DFT results

Task: estimate the MACE-MPA-0 (machine-learned potential) result for thallium(I) selenide (Tl2Se) (space group P-3m1) (keeping the In2Se lattice).
Answer: C44 27.92 GPa, isotropic Poisson ratio (VRH) 0.358, vL (polycrystal) 2.368 km s⁻¹, polycrystalline transverse sound velocity 1.112 km s⁻¹ and ΘD (elastic) 121.8 K

Q: What does PET-OMat-S (machine-learned potential) give for Ga1 Ni1 Zr1 (space group P63/mmc)?
A: The C44 is 49.94 GPa, the isotropic Poisson ratio (VRH) is 0.347, the vL (polycrystal) is 4.904 km s⁻¹, the polycrystalline transverse sound velocity is 2.371 km s⁻¹ and the ΘD (elastic) is 314.6 K.

Task: estimate the DFT-PBEsol result for Cr1 Cs2 F6 Li1 (space group P-3m1).
Answer: C44 4.98 GPa, isotropic Poisson ratio (VRH) 0.325, vL (polycrystal) 3.090 km s⁻¹, polycrystalline transverse sound velocity 1.573 km s⁻¹ and ΘD (elastic) 205.4 K

Q: What does DFT-r2SCAN give for Cu1 Mg2 (space group Fm-3m) (keeping the Mg2Ni lattice)?
A: The C44 is 8.55 GPa, the isotropic Poisson ratio (VRH) is 0.402, the vL (polycrystal) is 5.031 km s⁻¹, the polycrystalline transverse sound velocity is 2.034 km s⁻¹ and the ΘD (elastic) is 258.0 K.

Task: estimate the PET-MAD-S 1.6 (machine-learned potential) result for Al2 Bi1 Ga3 P4 (space group R3m).
Answer: C44 35.42 GPa, isotropic Poisson ratio (VRH) 0.267, vL (polycrystal) 5.182 km s⁻¹, polycrystalline transverse sound velocity 2.924 km s⁻¹ and ΘD (elastic) 343.9 K

Q: What does optB88-vdW give for Ru3 V1 (space group Pm-3m)?
A: The C44 is 177.7 GPa, the isotropic Poisson ratio (VRH) is 0.294, the vL (polycrystal) is 6.557 km s⁻¹, the polycrystalline transverse sound velocity is 3.541 km s⁻¹ and the ΘD (elastic) is 489.7 K.

Q: What does MACE-MPA-0 (machine-learned potential) give for As1 Nb1 O2 Sr1 (space group P4/mmm)?
A: The C44 is 26.47 GPa, the isotropic Poisson ratio (VRH) is 0.316, the vL (polycrystal) is 5.922 km s⁻¹, the polycrystalline transverse sound velocity is 3.074 km s⁻¹ and the ΘD (elastic) is 393.3 K.

Task: estimate the MACE-MPA-0 (machine-learned potential) result for Al2 Mo4 Nb3 (space group P-3m1).
Answer: C44 50.47 GPa, isotropic Poisson ratio (VRH) 0.367, vL (polycrystal) 5.783 km s⁻¹, polycrystalline transverse sound velocity 2.649 km s⁻¹ and ΘD (elastic) 350.3 K

Q: What does PET-OMat-S (machine-learned potential) give for chromium diphosphide (CrP2) (space group P63/mmc)?
A: The C44 is 108.5 GPa, the isotropic Poisson ratio (VRH) is 0.267, the vL (polycrystal) is 7.110 km s⁻¹, the polycrystalline transverse sound velocity is 4.010 km s⁻¹ and the ΘD (elastic) is 545.1 K.

Task: estimate the MACE-MPA-0 (machine-learned potential) result for LaPd6Pb (space group P4/mmm).
Answer: C44 49.02 GPa, isotropic Poisson ratio (VRH) 0.342, vL (polycrystal) 3.934 km s⁻¹, polycrystalline transverse sound velocity 1.926 km s⁻¹ and ΘD (elastic) 244.6 K

Q: What does EAM (force field) give for Al5 Co1 Ni4 (space group P3m1) (remark: doubtful: it relaxed to a cell whose proportions differ from the given one's by over 8%)?
A: The C44 is 30.50 GPa, the isotropic Poisson ratio (VRH) is 0.301, the vL (polycrystal) is 4.609 km s⁻¹, the polycrystalline transverse sound velocity is 2.459 km s⁻¹ and the ΘD (elastic) is 342.0 K.

Task: estimate the SevenNet-0 (machine-learned potential) result for PbZnSbF (space group P4/nmm).
Answer: C44 4.21 GPa, isotropic Poisson ratio (VRH) 0.421, vL (polycrystal) 2.637 km s⁻¹, polycrystalline transverse sound velocity 0.975 km s⁻¹ and ΘD (elastic) 117.6 K

Q: What does HSE12s+SOC give for CsCl-type CaHg?
A: The C44 is 30.09 GPa, the isotropic Poisson ratio (VRH) is 0.227, the vL (polycrystal) is 3.095 km s⁻¹, the polycrystalline transverse sound velocity is 1.839 km s⁻¹ and the ΘD (elastic) is 201.5 K.

Q: What does MACE-MPA-0 (machine-learned potential) give for Hg1 Mn6 Se7 (space group I-4m2)?
A: The C44 is 16.79 GPa, the isotropic Poisson ratio (VRH) is 0.356, the vL (polycrystal) is 3.488 km s⁻¹, the polycrystalline transverse sound velocity is 1.647 km s⁻¹ and the ΘD (elastic) is 183.3 K.

Q: What does PET-OMat-S (machine-learned potential) give for Si1 V2 (space group I4/mmm)?
A: The C44 is 88.15 GPa, the isotropic Poisson ratio (VRH) is 0.310, the vL (polycrystal) is 7.345 km s⁻¹, the polycrystalline transverse sound velocity is 3.851 km s⁻¹ and the ΘD (elastic) is 543.8 K.

Q: What does PET-OMat-S (machine-learned potential) give for Hf3Co4Al (space group R-3m) (on the lattice of Hf3Ru4Al)?
A: The C44 is 72.91 GPa, the isotropic Poisson ratio (VRH) is 0.256, the vL (polycrystal) is 4.469 km s⁻¹, the polycrystalline transverse sound velocity is 2.560 km s⁻¹ and the ΘD (elastic) is 334.6 K.

Task: estimate the PET-OMat-S (machine-learned potential) result for Cd2 Nb1 Ni2 Ti1 (space group P-3m1).
Answer: C44 34.60 GPa, isotropic Poisson ratio (VRH) 0.348, vL (polycrystal) 4.792 km s⁻¹, polycrystalline transverse sound velocity 2.315 km s⁻¹ and ΘD (elastic) 309.1 K

Task: estimate the MACE-MPA-0 (machine-learned potential) result for Cr1 N2 Ti1 W2 (space group P4mm).
Answer: C44 96.76 GPa, isotropic Poisson ratio (VRH) 0.330, vL (polycrystal) 5.898 km s⁻¹, polycrystalline transverse sound velocity 2.970 km s⁻¹ and ΘD (elastic) 442.8 K

Task: estimate the DFT (LDA) result for H1 S2 V1 (space group R3m) (keeping the NbS2H lattice) (remark: doubtful: the result may have an error that comes from the set-up or the analysis).
Answer: C44 16.67 GPa

Task: estimate the PET-OMat-S (machine-learned potential) result for In1 Li3 Ni4 Sc8 (space group I4/mmm).
Answer: C44 36.83 GPa, isotropic Poisson ratio (VRH) 0.284, vL (polycrystal) 3.963 km s⁻¹, polycrystalline transverse sound velocity 2.177 km s⁻¹ and ΘD (elastic) 270.9 K

Q: What does DFT-r2SCAN give for Br1 F2 I3 K2 (space group I4mm)?
A: The C44 is -4.05 GPa.

Task: estimate the DFT-r2SCAN result for Cu3 Lu1 O12 V4 (space group Im-3).
Answer: C44 101.9 GPa, highest spin magnetic moment among all atomic sites 0.920 μ_B, isotropic Poisson ratio (VRH) 0.298, vL (polycrystal) 7.732 km s⁻¹, polycrystalline transverse sound velocity 4.144 km s⁻¹ and ΘD (elastic) 647.7 K

Q: What does PET-OMat-S (machine-learned potential) give for N2 Y1 Zr1 (space group P4/mmm)?
A: The C44 is 131.8 GPa, the isotropic Poisson ratio (VRH) is 0.208, the vL (polycrystal) is 7.589 km s⁻¹, the polycrystalline transverse sound velocity is 4.606 km s⁻¹ and the ΘD (elastic) is 640.2 K.

Q: What does PET-OMAD-S (machine-learned potential) give for As1 Be1 K4 P1 (space group R3m)?
A: The C44 is 2.92 GPa, the isotropic Poisson ratio (VRH) is 0.331, the vL (polycrystal) is 3.594 km s⁻¹, the polycrystalline transverse sound velocity is 1.808 km s⁻¹ and the ΘD (elastic) is 189.4 K.

Task: estimate the SevenNet-l3i5 (machine-learned potential) result for Fe6 Ga2 N1 (space group P4/mmm).
Answer: C44 64.80 GPa, isotropic Poisson ratio (VRH) 0.368, vL (polycrystal) 5.825 km s⁻¹, polycrystalline transverse sound velocity 2.662 km s⁻¹ and ΘD (elastic) 398.4 K

Q: What does SevenNet-l3i5 (machine-learned potential) give for Ir1 Ni11 (space group P-62m)?
A: The C44 is 67.45 GPa, the isotropic Poisson ratio (VRH) is 0.346, the vL (polycrystal) is 5.769 km s⁻¹, the polycrystalline transverse sound velocity is 2.796 km s⁻¹ and the ΘD (elastic) is 418.6 K.

Task: estimate the MACE-MPA-0 (machine-learned potential) result for VC (space group P-6m2).
Answer: C44 76.20 GPa, isotropic Poisson ratio (VRH) 0.332, vL (polycrystal) 9.111 km s⁻¹, polycrystalline transverse sound velocity 4.573 km s⁻¹ and ΘD (elastic) 722.5 K
In experiments on VC (cubic, Fm-3m), the Poisson's ratio is 0.22.

Q: What does MACE-MPA-0 (machine-learned potential) give for Ge4 Ir5 Ru1 Ta2 (space group I4/mmm)?
A: The C44 is 62.07 GPa, the isotropic Poisson ratio (VRH) is 0.380, the vL (polycrystal) is 4.776 km s⁻¹, the polycrystalline transverse sound velocity is 2.100 km s⁻¹ and the ΘD (elastic) is 287.5 K.

Task: estimate the DFT-PBEsol result for ordered Hg0.5Zn0.5S (space group P63mc) (keeping the HgZnSe2 lattice).
Answer: C44 20.55 GPa, isotropic Poisson ratio (VRH) 0.227, vL (polycrystal) 3.376 km s⁻¹, polycrystalline transverse sound velocity 2.006 km s⁻¹ and ΘD (elastic) 224.5 K

Q: What does SevenNet-0 (machine-learned potential) give for Al4 Co1 Cu2 Pt1 (space group P4mm)?
A: The C44 is 31.82 GPa, the isotropic Poisson ratio (VRH) is 0.436, the vL (polycrystal) is 4.606 km s⁻¹, the polycrystalline transverse sound velocity is 1.550 km s⁻¹ and the ΘD (elastic) is 221.8 K.

Task: estimate the PET-OMAD-S (machine-learned potential) result for ordered In0.6Al0.4P0.6As0.4 (space group R3m).
Answer: C44 27.72 GPa, isotropic Poisson ratio (VRH) 0.293, empirically predicted hardness HV 4.790 GPa, vL (polycrystal) 4.978 km s⁻¹, polycrystalline transverse sound velocity 2.695 km s⁻¹ and ΘD (elastic) 308.8 K

Task: estimate the PET-MAD-S 1.6+D3(BJ) (machine-learned potential) result for CaBi2S4 (space group R-3m).
Answer: C44 22.63 GPa and isotropic Poisson ratio (VRH) 0.238